| Crystal | Symmetry | Theory | Remark | Photon energy at which the direct absorption coefficient reaches 1 μm⁻¹ [eV] | Calculated energy difference ΔE (absorption onset minus band gap) [eV] | Photon energy at which the direct absorption coefficient reaches 10 μm⁻¹ [eV] | Absorption coefficient at 589 nm from direct transitions [per μm] | Ideal solar cell efficiency for a 0.5 μm thick absorber with direct absorption only [%] |
|---|---|---|---|---|---|---|---|---|
| beta-glycine (C2H5O2N) | - | r2SCAN+rVV10 shifted to the HSE06 gap | - | 7.13 | 0.13 | 7.67 | 0.00 | 0.0 |
| M'-TaYO4 | - | r2SCAN shifted to the HSE06 gap | - | 6.13 | 0.42 | 6.35 | 0.00 | 0.0 |
| Na6AlF12 | R-3 | r2SCAN shifted to the HSE06 gap | - | 3.56 | 0.60 | 4.15 | 0.00 | 1.5 |
| GaTl2K3Br6 | No. 12 | r2SCAN+rVV10 shifted to the HSE06 gap | - | 4.10 | 0.16 | 4.72 | 0.00 | 0.0 |
| InTlK2Br4 | No. 10 | r2SCAN+rVV10 shifted to the HSE06 gap | - | 3.68 | 0.14 | 4.18 | 0.00 | 0.7 |
| CdMn2Cl6 | C2/m | r2SCAN+U+rVV10 shifted to the HSE06 gap | - | 5.72 | 1.03 | 6.13 | 0.00 | 0.0 |
| SnSr4S5 | No. 79 | r2SCAN+rVV10 shifted to the HSE06 gap | - | 2.86 | 0.29 | 2.86 | 0.00 | 5.5 |
| NdBiP2O8 | No. 119 | r2SCAN shifted to the HSE06 gap | 4f levels left out | 6.17 | 0.00 | 6.23 | 0.00 | 0.0 |
| TaTiCaNaO6 | No. 7 | r2SCAN shifted to the HSE06 gap | - | 4.22 | 0.14 | 4.52 | 0.00 | 0.0 |
| ZnVP2O7 | P21/c | r2SCAN+U shifted to the HSE06 gap | - | 4.65 | 1.28 | 7.66 | 0.00 | 0.1 |
| Mg2K3H7 | No. 139 | r2SCAN shifted to the HSE06 gap | - | 4.87 | 0.35 | 5.40 | 0.00 | 0.0 |
| BiCe3Na4S8 | No. 166 | r2SCAN shifted to the HSE06 gap | - | 3.30 | 0.13 | 5.58 | 0.00 | 1.7 |
| InBaCsF6 | No. 74 | r2SCAN shifted to the HSE06 gap | - | 7.69 | 1.03 | 8.15 | 0.00 | 0.0 |
| DyTb2K3O6 | No. 12 | r2SCAN shifted to the HSE06 gap | 4f levels left out | 5.68 | 0.20 | 5.82 | 0.00 | 0.0 |
| VScCsF6 | No. 74 | r2SCAN+U shifted to the HSE06 gap | - | 3.18 | 0.41 | 3.55 | 0.00 | 2.9 |
| NH4CsI2 | No. 141 | r2SCAN+rVV10 shifted to the HSE06 gap | - | 4.76 | 0.02 | 5.49 | 0.00 | 0.0 |
| MgSiO3 post-perovskite | - | r2SCAN shifted to the HSE06 gap | - | 7.06 | 0.03 | 8.23 | 0.00 | 0.0 |
| CuBaTe2O7 | No. 40 | r2SCAN shifted to the HSE06 gap | - | 3.75 | 0.10 | 3.79 | 0.00 | 0.4 |
| C7H4O3Pb | P21/c | r2SCAN+rVV10 shifted to the HSE06 gap | - | 3.82 | 0.23 | 4.10 | 0.00 | 0.3 |
| Ba2SiSe4 | No. 62 | r2SCAN+rVV10 shifted to the HSE06 gap | - | 3.34 | 0.25 | 3.96 | 0.00 | 2.3 |
| SnInRbCl6 | No. 149 | r2SCAN+rVV10 shifted to the HSE06 gap | - | 4.05 | 0.34 | 4.85 | 0.00 | 0.0 |
| GaBa2LiO4 | No. 11 | r2SCAN shifted to the HSE06 gap | - | 5.30 | 0.13 | 5.97 | 0.00 | 0.0 |
| NbMg2AcN4 | No. 31 | r2SCAN shifted to the HSE06 gap | - | 4.00 | 0.96 | 4.26 | 0.00 | 0.4 |
| Be2Li2RbF7 | No. 14 | r2SCAN shifted to the HSE06 gap | - | 10.01 | 0.31 | 10.62 | 0.00 | 0.0 |